Computed values

## sapphire (alumina), V$_{\mathrm{Al}}$–Y$_{\mathrm{Al}}$ pair
HSE06 results
remark: Y_Al–v_Al can rearrange into a lower defect; v_Al can rearrange into a lower defect
complex binding energy (positive = bound) for Y$_{\mathrm{Al}}^{0}$ + V$_{\mathrm{Al}}^{0}$ -> (Y$_{\mathrm{Al}}$-V$_{\mathrm{Al}}$)$^{0}$: 0.94 eV
complex binding energy (positive = bound) for Y$_{\mathrm{Al}}^{0}$ + V$_{\mathrm{Al}}^{-1}$ -> (Y$_{\mathrm{Al}}$-V$_{\mathrm{Al}}$)$^{-1}$: 1.10 eV
complex binding energy (positive = bound) for Y$_{\mathrm{Al}}^{0}$ + V$_{\mathrm{Al}}^{-3}$ -> (Y$_{\mathrm{Al}}$-V$_{\mathrm{Al}}$)$^{-3}$: 0.70 eV